Computed values

formula & symmetry & system & functional & remark & minimum optical phonon frequency ω$_{min}$ at the Γ point (imaginary modes negative) [1/cm] \\
\hline
ZrAu$_3$ & I4/mmm & - & MACE-MPA-0 (machine-learned potential) & - & 85.74 \\
In$_5$Sb$_3$Te$_3$ & Pmm2 & - & LDA & - & 24.23 \\
ordered W$_{0.5}$Mo$_{0.5}$S$_2$ & P-6m2 & -1% uniaxial strain along [11-20] & rev-vdW-DF2 & - & 28.73 \\
TaRuNi$_4$ & F-43m & - & r2SCAN & doubtful & 115.0 \\